| Formula | Symmetry | System | Method | Remark | Result |
|---|---|---|---|---|---|
| SiO$_2$(101) (α-cristobalite, single SiOH: 4.9 nm⁻²) | - | Si atom (in C2H7Si; bonded to H and 2 C, and to O of the surface) of the adsorbed product of the step O-SiMe2(NMe2)* → O-SiHMe2* + MeN=CH2 (earlier: SiMe2(NMe2)2 binds at O-H and loses NMe2 as HNMe2), coverage 0.61 per nm² | PBEsol ΔSCF on r²SCAN+rVV10 geometries | its lab check passed, but had no case like this; the product may have lower forms | Si 2p3/2 core-electron binding energy (CEBE) from the adsorbate-free substrate's vacuum level on a scale anchored to one measured line 106.73 eV; Si 2p3/2 BE shift from the substrate signal -1.67 eV |
| amorphous InGaZnO$_4$ | - | O atom (bonded to 1 In, 1 Ga and 2 Zn at 1.86 to 2.19 Å), defect-free, quenched sample 2 | r²SCAN with semicore states | such values missed their lab check; a learned potential made the glass | electric quadrupole coupling constant C_Q of the O-17 nucleus 4.81 MHz |
| transition-state structure for F diffusing into Al$_3$Sc(111) (Al/Sc termination) | - | 1.1 F atoms/nm², between its most stable site on the surface and that up to 2.15 Å deep | rev-vdW-DF2 | - | F height above the topmost atoms of the clean surface -0.94 Å; shortest F–Al distance 1.94 Å; shortest F–Sc distance 2.24 Å; Bader charge on F -1.06 e |
| Si(111) with one H on each top Si atom | - | etch step (*Si)GeH2F + HF(g) → *SiH + GeH2F2(g) (HF breaking the last Ge-Si back bond), 1.15 nm² cell | r²SCAN+rVV10 | not checked against measurements | adsorption energy of the reactant in the initial state, negative when bound -0.42 eV; ΔE$_{rxn}$ (separated reactants → separated products) -0.21 eV; ΔE$_{rxn}$ (separated reactants → adsorbed products, before desorption) -0.33 eV; desorption energy (E$_{des}$) of the gas-phase product 0.12 eV |
| gas-phase dissociative ionization e⁻ + ZrF4(thf) → ZrF4 + THF⁺ + 2 e⁻ | - | thf: tetrahydrofuran | B2GP-PLYP-D3(BJ)//ωB97X-D3(BJ) | not checked against measurements | minimum energy thermochemically required for the reaction at 0 K 10.39 eV |
| gas-phase reaction Al(NMe2) → Al + NMe2 | - | - | a collision-limit estimate on CCSD(T)//PBE0-D3(BJ) | not checked against measurements | upper-bound log10 k(p→∞) at 200 °C, with k in s⁻¹ -23.4; upper-bound log10 k(p→∞) at 300 °C, with k in s⁻¹ -16.4; upper-bound log10 k(p→∞) at 400 °C, with k in s⁻¹ -11.4 |
| cubic Mo | Im-3m, No. 229 | Mo vacancy at the ⟨100⟩ edge dislocation, Burgers vector ⟨100⟩, line along ⟨011⟩, glide plane (011), one defect per 8.9 Å of line | r²SCAN on PBEsol geometries | this method missed its lab check in other metals | segregation energy to the dislocation, sign chosen so that positive means attraction 2.52 eV |
| zinc blende AlAs | - | Al-site K (K$_{Al}$), in the growth that favours it most, with chemical potentials relative to the elements of -1.03 eV for K and -1.03 eV for Al | r²SCAN with HSE06 band edges | not converged with the cell's size; not checked against measurements | formation energy at the VBM for charge state +2 3.62 eV; formation energy at the VBM for charge state +1 3.45 eV; formation energy at the VBM for charge state 0 3.71 eV; formation energy at the VBM for charge state -2 6.25 eV |
| gas-phase reaction BiCl2 → BiCl + Cl | - | - | CCSD(T)//PBE0-D3(BJ) | not checked against measurements; spin-orbit coupling is treated only roughly | DH_298 (bond dissociation enthalpy) 248.2 kJ mol⁻¹ |
| amorphous Al$_2$O$_3$ (7.2 F nm⁻²) | - | reaction Al(acac)* + F* + Sn(acac)2(g) → Al(acac)2* + SnF(acac)(g) at a top Al atom (originally bonded to 2 O and 2 F), 1.11 nm² cell | HSE06-D3(BJ)//r²SCAN+rVV10 | not checked against measurements; crowded by its periodic images; one patch of a glass that a learned potential made; the surface is metastable, as it has a lower form | ΔE$_{rxn}$ for the ligand-uptake step -0.39 eV |
| conversion of adsorbed CH$_3$NC(CH$_3$)NCH and adsorbed oxygen into adsorbed CH$_3$NC(CH$_3$)NC and adsorbed OH on Ru(0001) | - | - | rev-vdW-DF2 | this method missed its lab check | reaction barrier referenced to the separately adsorbed reactants 1.76 eV |
| hexagonal La$_2$O$_3$(0001) hydroxylated to 10.0 OH groups per nm² | - | band of the O-H stretch of OH bonded to two La (mixed with the O-H stretch of OH bonded to three La; one mode per cell), 1.2 nm² cell | DFT-PBEsol | not checked against measurements; one of several forms of this termination; rough, from few k-points | per-cell infrared absorption intensity summed over x and y in the surface plane 8.2 km/mol |